{"compound": "AlVO(BO3)", "space_group": "Pnma, no. 62", "method": "PBEsol+DMFT at 600 K, paramagnetic", "largest instantaneous local moment along one axis by DMFT [μB]": 3.01, "paramagnet's largest lasting local moment along one axis by DMFT [μB]": 2.94, "gap of the paramagnet by DMFT [eV]": 3.0}
{"compound": "CdSn2As2", "space_group": "P4/mmm, no. 123", "method": "r²SCAN+rVV10", "net moment [μB per atom]": 0.00}
{"compound": "CuRu2OI6", "space_group": "Immm, no. 71", "method": "r²SCAN+rVV10", "remark": "the magnetic order is undecided", "net moment [μB per atom]": 0.00}
{"compound": "YBiHfO5", "space_group": "P2_1/c, no. 14", "method": "r²SCAN+rVV10", "net moment [μB per atom]": 0.00}
{"compound": "Mn2IrPd5", "space_group": "P4/mmm, no. 123", "method": "r²SCAN", "volume [Å³ per atom]": 14.7}
{"compound": "Cu3ZnFe8O16", "space_group": "P1", "method": "r²SCAN+U", "bulk modulus [GPa]": 186}
{"compound": "La3Mn2N6", "space_group": "I4/mmm, no. 139", "system": "double counting: following, bands: pbesol, kelvin: 600", "method": "PBEsol+DMFT at 600 K", "magnetic ions' share of the states at the poorer edge of the gap by DMFT, taken as 0 if there is no gap or a wide band sets it [%]": 0.00}
{"compound": "Sc4MoN4", "space_group": "I4/mmm, no. 139", "method": "r²SCAN", "energy of formation [eV per atom]": -1.38}
{"compound": "LaRh2", "space_group": "P6/mmm", "method": "r²SCAN", "density [g/cm³]": 8.66, "cohesive energy [eV/atom]": 5.44, "states at Fermi level [per eV per atom]": 0.976}
{"compound": "Sr2Ca2MnTiGe2O12", "space_group": "P1, no. 1", "method": "r²SCAN", "volume [Å³ per atom]": 10.9}
{"compound": "Gd2V2O7", "space_group": "P-1, no. 2", "method": "r²SCAN+U", "calculated least direct gap [eV]": 1.14}
{"compound": "Cs4InSn2Bi", "space_group": "C2/c", "method": "HSE06", "calculated least direct gap [eV]": 0.93, "calculated band gap with spin-orbit coupling [eV]": 0.93}
{"compound": "Zr2O2Te", "space_group": "I4/mmm", "system": "(001) surface", "method": "r²SCAN", "surface energy [J/m²]": 1.37}
{"compound": "In2Ge2S3", "space_group": "P-3m1, no. 164", "method": "r²SCAN+rVV10", "energy of formation [eV per atom]": -0.50}
{"compound": "LiSi2BN4", "space_group": "I-4, no. 82", "method": "r²SCAN", "bulk modulus [GPa]": 246}
{"compound": "YCu3Ge2", "space_group": "I4/mmm", "method": "r²SCAN", "density [g/cm³]": 7.43, "energy above competing phases [meV/atom]": 11, "cohesive energy [eV/atom]": 4.38, "states at Fermi level [per eV per atom]": 0.24}
{"compound": "Ni6Si2B", "space_group": "P-62m, no. 189", "method": "r²SCAN", "net moment [μB per atom]": 0.00}
{"compound": "BaAl2Si2O8", "space_group": "P-3", "method": "r²SCAN+rVV10", "bulk modulus [GPa]": 93}
{"compound": "KRu3Mo2O14", "space_group": "R-3m, no. 166", "method": "r²SCAN+U", "energy of formation [eV per atom]": -1.50}
{"compound": "HfNiAs2", "space_group": "P4/nmm", "method": "r²SCAN+rVV10", "density [g/cm³]": 10.18, "energy above competing phases [meV/atom]": 50, "cohesive energy [eV/atom]": 5.15, "states at Fermi level [per eV per atom]": 0.34}
{"compound": "MnRhAl", "space_group": "P4/mmm, no. 123", "method": "r²SCAN", "bulk modulus [GPa]": 140}
{"compound": "CaNiScO4", "space_group": "P21/c", "method": "r²SCAN+U", "density [g/cm³]": 4.53, "energy above competing phases [meV/atom]": 44}
{"compound": "V4Mo3O19", "space_group": "P2_1/m, no. 11", "system": "no spin", "method": "r²SCAN+rVV10", "energy of formation [eV per atom]": -2.27}
{"compound": "Hf3Ta2InGaSi", "space_group": "P2_1/m, no. 11", "system": "(100) face", "method": "r²SCAN", "surface energy [J/m²]": 2.07}
{"compound": "HfMoO5", "space_group": "Pbcm, no. 57", "method": "r²SCAN+rVV10", "net moment [μB per atom]": 0.00}
{"compound": "Mg4SnO5", "space_group": "C2/m, no. 12", "method": "r²SCAN+rVV10", "volume [Å³ per atom]": 11.2}
{"compound": "B2O3", "space_group": "I2_13, no. 199", "expt.": "B2O3 (amorphous): optical gap 7.2 eV", "method": "HSE06", "calculated band gap [eV]": 8.48}
{"compound": "Mg3ZrO5", "space_group": "Pca2_1, no. 29", "method": "r²SCAN", "volume [Å³ per atom]": 10.5}
{"compound": "CoAlCrBSe6", "space_group": "P-1, no. 2", "method": "r²SCAN+rVV10", "remark": "the magnetic order is undecided", "largest atomic moment [μB]": 2.99, "magnetisation [T]": 0.17, "size of the spin polarisation at Fermi level [%]": 23, "lead of parallel spins over the best other order [meV per magnetic atom]": 4}
{"compound": "Ni2Sc2O5", "space_group": "P2_1/c, no. 14", "method": "r²SCAN+U", "volume [Å³ per atom]": 10.2}
{"compound": "Y3Rh2Sb3", "space_group": "R-3m, no. 166", "method": "r²SCAN", "density [g/cm³]": 7.30, "cohesive energy [eV/atom]": 4.94, "states at Fermi level [per eV per atom]": 0.428}
{"compound": "TiCoH3", "space_group": "Cmcm", "method": "r²SCAN", "largest atomic moment [μB]": 1.00, "magnetisation [T]": 0.00, "size of the spin polarisation at Fermi level [%]": 0.00, "lead of parallel spins over the best other order [meV per magnetic atom]": -28}